Simulation summary

formula, symmetry, method, remark, enthalpy of mixing ΔH_mix from the Pmmm end members MnFePt3Ni3 and MnFePd3Ni3 [meV/atom]
Mn2Fe2Pd5PtNi6, "Fmmm, no. 69", SOGGA11, doubtful: it includes the strain energy of another functional's geometry, 1.254